Computed values

β-Si3N4(0001) (NH2: 6.0 nm⁻², NH: 6.0 nm⁻²), band of the symmetric N-H stretch of weakly hydrogen-bonded NH2 bonded to Si (one mode per cell) at the reacting site after the step N-H* + SiMe3Cl → N-SiMe2Cl* + CH4, cell covering 1.5 square nanometres by DFT (PBEsol) (remark: not checked against measurements; the product may have lower forms; rough, from few k-points) -> infrared intensity (per cell, summed over both in-plane directions) 110 km/mol
a-InGaZnO4 model prepared by cooling at 3 K/ps, Zn atom (neighbours O at 1.90, 1.93 and 2.04 Å; H at 1.71 Å; nearest metal Zn at 2.79 Å; 1.71 Å from the defect) at interstitial H (charge 0; as H on metal; nearest metals Zn at 1.7 Å, Zn at 1.7 Å, Ga at 2.8 Å, In at 3.1 Å and In at 3.2 Å) by HSE06 on r2SCAN geometries (remark: a learned potential made the glass; the structure isn't a minimum in HSE06; the isotropic part lacks core polarization; this form is never the stable one in HSE06) -> isotropic ⁶⁷Zn hyperfine coupling 3.1 MHz, principal ⁶⁷Zn hyperfine value (smallest in size) -0.2 MHz, principal ⁶⁷Zn hyperfine value (middle in size) -8.7 MHz, principal ⁶⁷Zn hyperfine value (largest in size) 18.3 MHz
TiO2 (space group P4_2/mnm, #136), glide by [110] on the (001) slip plane, glide plane in the 1.48 Å interlayer gap by PBEsol on r2SCAN geometries (remark: not checked against measurements; a relaxation didn't converge; the crystal is soft or unstable, so it depends on the cell's height; the crystal came apart on this path, so it's no barrier to slip) -> unstable stacking fault energy (relaxed only along the normal) 3213 mJ/m²
the aqueous cleavage of the Ge-H bond of GeH(GeH3)2-H (a cluster model of germanium) by water (helped by ethylenediamine), 3 further explicit waters, etchant at 1 mol/L, an alternative to the lowest path found, direct path with no adduct by LC-ωPBE-D3(BJ)/SMD//B3LYP-D4 (remark: this method missed its lab check; ωB97M-V's barriers for Ge and SiGe are far above those from measured etch rates) -> Gibbs energy barrier at 25 °C (largest rise from the reactants or any minimum reached first) 156.7 kJ/mol
gaseous S(NEt2)2 by PBE0-D3(BJ) -> shortest S-N distance (centre to ligand) 1.672 Å, longest S-N distance (centre to ligand) 1.683 Å, intrinsic atomic orbital charge on the central S 0.40 e, Bader charge on the central S 0.89 e
NiSi (space group Pnma, #62), freestanding 0.84 nm (001) film, 12 atomic layers, Si termination top and bottom, bulk-truncated d_12(Si–Ni) = 0.59 Å, ordered F adatoms (5.9 nm⁻²) on the top face only, 300 K, I ∥ [100] by RPBE on rescaled r2SCAN geometries (remark: not checked against measurements) -> ballistic conductance per width (Fermi level shifted by -0.2 eV) 4.22 G₀/nm, ballistic conductance per width (Fermi level shifted by -0.1 eV) 4.78 G₀/nm, ballistic conductance per width (Fermi level shifted by +0.1 eV) 3.70 G₀/nm, ballistic conductance per width (Fermi level shifted by +0.2 eV) 4.11 G₀/nm
wurtzite AlN with Ge on 6.25% of the cation sites and compensating vacancies on 2.08% of the cation sites, stress-free, one quasi-random Al44Ge3N48 cell, single domain by HSE06 hybrid DFT (remark: not checked against measurements) -> elastic constant C11 387 GPa, elastic constant C12 134 GPa, elastic constant C13 106 GPa, elastic constant C33 363 GPa, elastic constant C44 118 GPa
amorphous mixed oxide of indium, gallium and zinc in the atomic proportions 3:2:1, In atom (neighbours O at 2.11, 2.14, 2.15, 2.16 and 2.18 Å; nearest metal Zn at 3.08 Å; 2.1 Å from the defect) at an O vacancy (charge +1; the missing O was bonded to 2 In and 1 Ga; nearest metals In at 1.8 Å, In at 2.1 Å, Ga at 2.3 Å, In at 3.0 Å and Ga at 3.4 Å) by r2SCAN meta-GGA (remark: not checked against measurements; a learned potential made the glass; it may ionize in a larger cell; this method's Ga and In couplings were 30 to 70% too small in two measured radicals; the isotropic part lacks core polarization; this form is never the stable one in HSE06) -> isotropic ¹¹⁵In hyperfine coupling 247 MHz, principal ¹¹⁵In hyperfine value (smallest in size) 231 MHz, principal ¹¹⁵In hyperfine value (middle in size) 234 MHz, principal ¹¹⁵In hyperfine value (largest in size) 275 MHz
aqueous [Ta(OH)3(H2O)3]²⁺ ion, distorted octahedral, S = 0 by ωB97M-V/SMD//B3LYP-D4 with no outer waters -> HOMO energy -12.051 eV, LUMO energy (may be a diffuse state) 0.318 eV, continuum solvation energy -1022.1 kJ/mol, dipole moment (about the center of mass) 14.50 D
amorphous In-Ga-Zn oxide (In:Ga:Zn = 1:3:2), Ga atom (bonded to 4 O; 3.74 Å from the defect) (the lower in shift of 2 such) at an O vacancy (charge 0; the missing O was bonded to 3 Ga; nearest metals Ga at 1.4 Å, Ga at 1.7 Å, Ga at 2.1 Å, Ga at 3.5 Å and Ga at 3.5 Å) by r2SCAN meta-GGA (remark: not checked against measurements; a learned potential made the glass; with the core hole its sign may differ) -> initial-state Ga 1s binding-energy shift (relative to its element's mean in the defect-free film) -0.61 eV, initial-state Ga 1s binding-energy shift (relative to the same atom without the defect) -0.24 eV
CCHCHCHCC_ads on ruthenium (10-15) by rev-vdW-DF2 (remark: this method missed its lab check) -> formation energy (against CH4(g) and H2(g)) 4.84 eV
CNH(a) → CN(a) + H(a) on the Cu(111) facet by rev-vdW-DF2 -> N-H distance in the transition state (breaking bond) 1.38 Å, magnitude of the transition state's imaginary frequency (rigid slab) 1252 cm-1, net Bader charge on the adsorbate in the transition state -0.51 e, zero-point correction to the forward barrier -0.16 eV
Zn(C2H5)2/Mo(110) (clean surface), coverage 0.89 per nm², reacted: split into ZnC2H5 (on Mo) and C2H5 (on Mo), 1 Zn-C bond opened by vdW-DF2 (remark: the same calculation in r2SCAN+rVV10 missed its lab check; other products may be lower) -> reactive adsorption energy from the gas (negative if exothermic) -1.60 eV
tetragonal (P42/nmc) Hf0.5Zr0.5O2 with La on 6.25% of the cation sites and Ta on 6.25% of the cation sites, clamped to the polar phase's (001) plane at 0% biaxial strain, in its own lowest orientation, one quasi-random Hf14Zr14La2Ta2O64 cell by HSE06 on r2SCAN+rVV10 geometries (remark: not checked against measurements; the tetragonal cell is distorted, and is tetragonal only on average) -> calculated band gap (counting any defect levels) 5.4 eV
Pd2As (space group Cmc2_1, #36), r2SCAN-relaxed structure, a < c < b by PBEsol + Boltzmann transport with a constant mean free path (remark: the same calculation in r2SCAN missed its lab check) -> ordinary weak-field Hall coefficient at 295 K (negative if electron-like) (field along a) -10.4 ×10⁻¹⁰ m³/C, ordinary weak-field Hall coefficient at 295 K (negative if electron-like) (field along b) 0.936 ×10⁻¹⁰ m³/C, ordinary weak-field Hall coefficient at 295 K (negative if electron-like) (field along c) 3.65 ×10⁻¹⁰ m³/C, ordinary weak-field Hall coefficient at 295 K (negative if electron-like) (averaged over directions) -1.95 ×10⁻¹⁰ m³/C
pair of neutral Kr and Zr atoms in vacuum, lowest electronic state found, classical scattering, repulsive part of the potential, vs. center-of-mass energy by scalar-relativistic Hartree-Fock (remark: not checked against measurements) -> momentum-transfer cross section (at 100 eV) 5.20 Å², momentum-transfer cross section (at 300 eV) 3.10 Å², momentum-transfer cross section (at 1000 eV) 1.58 Å², momentum-transfer cross section (at 3000 eV) 0.829 Å²
diamond (C), N_i defect, charge +1, atom: N with 3 C at 1.26 to 1.40 Å, part of the defect by r2SCAN ΔSCF (remark: such values missed their lab check) -> initial-state part of the N 1s shift (relative to N on C's site at charge +1) -4.24 eV
Hf0.5Zr0.5O2:Si (3.12 cat%) in the monoclinic P21/c phase, fully relaxed, single Zr16Hf15SiO64 SQS by r2SCAN meta-GGA -> mean static permittivity (at fixed strain) 18.5, lowest principal static permittivity (at fixed strain) 15.5, middle principal static permittivity (at fixed strain) 18.9, highest principal static permittivity (at fixed strain) 21.1
borophosphosilicate glass with three B and two P to 14 Si (modelled as Si28B6P4O75), one Ar atom, at one cell's lowest site, centred 2.93 Å from the nearest atom of the undisturbed glass, closest contact Ar to O 3.09 Å by r2SCAN+rVV10 (remark: not checked against measurements; the glass is a bond-switching model) -> solution energy (from the free gas, negative if bound) -0.18 eV, zero-point correction to the solution energy 0.01 eV
gas-phase insertion Pt(CH3)3Cp + SiH2 → Pt(SiH2CH3)(CH3)2Cp by ωB97X-D3(BJ) -> reaction entropy at 298 K and 1 bar -174.8 J/(mol K), zero-point contribution to the reaction enthalpy 16.8 kJ/mol
gaseous MoHF5, name: pentafluorohydridomolybdenum by ωB97M-V without VV10//ωB97X-D3(BJ) -> dipole moment 0.91 D
gaseous MoF, name: molybdenum monofluoride by ωB97X-D3(BJ) -> Mo-F distance 1.897 Å
intermediate of the gas-phase oxidative addition RhCp + H2 → RhH2Cp, S = 1, with both the original and the newly formed bonds by ωB97X-D3(BJ) -> H-H distance (bond that the reaction breaks) 0.86 Å, H-H Mayer bond order (bond that the reaction breaks) 0.65, Rh-H distance (shorter bond that the reaction forms) 1.72 Å, Rh-H Mayer bond order (shorter bond that the reaction forms) 0.35, Rh-H distance (longer bond that the reaction forms) 1.77 Å, Rh-H Mayer bond order (longer bond that the reaction forms) 0.36
CuAu-ordered GaAlAs2 (space group P-4m2), interstitial H, an ordered alloy, with the pure elements as reservoirs by r2SCAN with HSE06 band edges (remark: a lower state may be missing; not checked against measurements) -> formation energy with Fermi level in mid gap 1.35 eV, most stable charge with Fermi level in mid gap -1 e